Computed values

compound	symmetry	case	functional	remark	result	experiment
orthorhombic Ca₂Au₄Zn₃Ga	C222	silver substitutional on gold (site 3 of 3), substitution level 1/12	DFT-PBEsol	doubtful: the cells may differ in a second way, such as a distortion that only some of them made, so their differences needn't come from the stated change	average DOS within approximately ±0.4 eV of the Fermi level 0.406 states/eV per atom	-
trigonal Ag₂CrO₂(101̄0) surface	P3̄m1	film thickness 10.1 Å	PBEsol+U	-	work function Φ 4.84 eV	-
orthorhombic ZnVAlO₄	Imma	-	DFT (LDA)	-	average DOS within approximately ±0.4 eV of the Fermi level 0.374 states/eV per atom; spin polarisation near the Fermi level 98.88 %; maximum spin magnetic moment on a single atom 1.781 μ_B	-
monoclinic Zn₄SiGe₃As₈	C2	-	DFT-r2SCAN	-	theoretical density 5.123 g/cc; avg. NN distance r_NN 2.396 Å; unit-cell edge length a 7.986 Å; cell parameter along the b axis 11.22 Å; lattice constant c 8.010 Å; angle between the a and c axes of the conventional cell 90.05 °	-
trigonal SrLa₂(101̄0) surface	P3̄m1	film thickness 16.4 Å	SevenNet-0 (machine-learned potential)	-	surface energy 0.18 J m⁻²	-
tetragonal La₄YGa₅(101) surface	P4/mmm	film thickness 10.8 Å	DFT-r2SCAN	-	work function Φ 3.20 eV	-
BaNb7O9	P4/mmm	C substituting for O (site 3 of 4), 5.56% C	HISS	-	average DOS within approximately ±0.4 eV of the Fermi level 0.119 states/eV per atom	-
Hf3Sc3Mn2Ru4	I4/mmm	-	MACE-MPA-0 (machine-learned potential)	-	compression modulus 115 GPa	-
NaPdTl2F6	I4/mmm	-	PBEsol+DMFT	-	largest long-lived d-shell local moment in the paramagnetic state 1.672 μ_B; max. instantaneous d moment 1.749 μ_B	-
orthorhombic HCdOF(010) surface	Pmn2₁	film thickness 11.0 Å	vdW-DF3-opt2	-	ionization potential (IP) 7.16 eV	-
rhombohedral Ca₄Ag₂InGa(112̄0) surface	R3̄m	film thickness 5.2 Å	DFT (LDA)	-	work function Φ 2.32 eV	-
Cu2P	-	(111) film, about 12 Å thick, with Au for the outermost Cu	HISS+SOC	-	average DOS within approximately ±0.2 eV of the Fermi level 0.325 states/eV per atom	-
triclinic Sn₅Ge₃Si₄	P1	neutral vacant silicon site (next to 1 Si and 3 Sn), 24-atom simulation cell, with respect to the elemental phases	SOGGA	doubtful: it includes the strain energy of another functional's geometry	formation enthalpy 1.31 eV	-
tetragonal Fe₂RhAu(100) surface	I4/mmm	film thickness 5.7 Å	PBEsol+SOC	-	work function Φ 4.89 eV	-
hexagonal CoCu₂(112̄0) surface	P6̄m2	film thickness 4.9 Å	DFT-PBEsol	-	calculated VBM–CBM gap 0.00 eV	-
monoclinic InAl₂Sb₃	Pm	neutral antisite indium on the aluminum sublattice (site 1 of 4), 48-atom simulation cell, with respect to the elemental phases	DFT-PBEsol	-	formation enthalpy 0.15 eV	-
monoclinic PtIn₅(100) surface	P2₁/m	film thickness 12.5 Å	HISS	doubtful: it includes the strain energy of another functional's geometry	surface energy 0.61 J m⁻²	-
TaNbN2	P-3m1	S substituting for N, 25% S	PBEsol+DMFT	-	largest long-lived d-shell local moment in the paramagnetic state 0.101 μ_B; max. instantaneous d moment 1.641 μ_B	-
triclinic Sc₂GeTe₄(001) surface	P1̄	film thickness 19.2 Å	DFT-PBEsol	-	calculated VBM–CBM gap 0.00 eV	-
cubic perovskite SrFeO₃	Pm3̄m	-	r2SCAN+rVV10	-	average DOS within approximately ±0.4 eV of the Fermi level 0.167 states/eV per atom; spin polarisation near the Fermi level 7.60 %; maximum spin magnetic moment on a single atom 3.264 μ_B	ordered moment = 2.7 μB (cubic perovskite, for Fe, 77 K, stoichiometric, helical order)
BaTeI	Immm	-	SevenNet-0 (machine-learned potential)	-	compression modulus 17 GPa	-
trigonal Nb₅WC₂N₄	P3m1	neutral vacant carbon site (next to 6 Nb), 48-atom supercell	DFT-r2SCAN	-	average DOS within approximately ±0.4 eV of the Fermi level 0.247 states/eV per atom	-
B2 CoGa	Pm3̄m	silicon substitutional on gallium, substitution level 1/16	DFT-PBEsol	-	average DOS within approximately ±0.4 eV of the Fermi level 0.608 states/eV per atom; spin polarisation near the Fermi level 9.77 %; total magnetization of the cell 2.371 μ_B; maximum spin magnetic moment on a single atom 0.181 μ_B	-
trigonal CaAu₆Ga₂	P3̄1m	neutral interstitial gallium, 27-atom simulation cell, with respect to the elemental phases	DFT-HSE06	doubtful: it includes the strain energy of another functional's geometry	formation enthalpy -0.05 eV	-
orthorhombic SrGa₂Al	Pnma	tin substitutional on aluminum, substitution level 1/8	rev-vdW-DF2	doubtful: it includes the strain energy of another functional's geometry	substitutional energy 0.16 eV	-
orthorhombic Ba₂PtAuAl₄	Amm2	-	DFT-PBEsol	-	ΔE_f -0.65 eV/atom	-
pyrite-type SnO₂	Pa3̄	palladium substitutional on tin, substitution level 1/8	SCAN+rVV10	-	substitutional energy 4.03 eV	-
trigonal LaIrSbO₆(112̄0) surface	P312	film thickness 7.9 Å	DFT-PBEsol	-	net magnetic moment μ 0.11 μB/atom	-
rhombohedral Cd₃Zn₅Se₄Te₄	R3m	-	HSE12s	-	calculated widest DOS gap near the Fermi level E_F 1.017 eV; calculated E_LUMO − E_HOMO 1.017 eV	-
tetragonal U₂Pt₂In(100) surface	P4/mbm	film thickness 11.5 Å	DFT-r2SCAN	not the ground state	net magnetic moment μ 1.04 μB/atom	-
tetragonal Cu₃ZnSn₂O₆	P4mm	-	r2SCAN+rVV10	doubtful: two programs disagree under rev-vdW-DF2	average DOS within approximately ±0.4 eV of the Fermi level 0.337 states/eV per atom	-
triclinic HfZr₂NbTe₈	P1̄	neutral vacant tellurium site (site 2 of 4), 24-atom supercell	rVV10	-	average DOS within approximately ±0.4 eV of the Fermi level 0.489 states/eV per atom	-